Computed values

At the r²SCAN ΔSCF on r²SCAN+rVV10 geometries level, a surface Zn atom (bonded to 4 O; 1.3 Å below the adsorbate-free surface's top heavy atom; one of 3 alike) beside intact adsorbed SiH2I2 on hydroxylated wurtzite ZnO(0001) (5.6 bridging OH/nm²) (adsorbed at a surface density of 0.92 × 10¹⁴ per cm²) (remark: its lab check passed, but had no case like this; the slab has an unscreened polarization field; the slab's own field lowers the top's lines by roughly 0.2 eV against the substrate's; at best metastable, as a reacted form is lower; a bond of the surface opens) shows a core-level Zn 2p3/2 binding-energy shift (relative to the substrate's own line) of 0.58 eV and an initial-state part of the Zn 2p3/2 shift (relative to the substrate's own line) of 0.38 eV.